DFT results

formula	space group	system	functional	result
Zn$_{0.125}$Mg$_{0.875}$V$_{2}$O$_{4}$	I4$_{1}$/a	randomly mixed alloy	r²SCAN+U	ΔE$_{mix}$ -0.2 meV/atom; alloy interaction parameter -0.015 eV per shared site; net spin magnetization 0.00 Bohr magnetons per atom; volumetric mass density 4.34 g/cc; deviation from Vegard's law, (V − V$_{Vegard}$)/V$_{Vegard}$ 0.0 %
As$_{2}$S$_{2.625}$O$_{0.375}$	P2$_{1}$/c	randomly mixed alloy	r²SCAN+rVV10	ΔE$_{mix}$ 40.4 meV/atom; alloy interaction parameter 0.616 eV per shared site; volumetric mass density 3.22 g/cc; deviation from Vegard's law, (V − V$_{Vegard}$)/V$_{Vegard}$ 9.5 %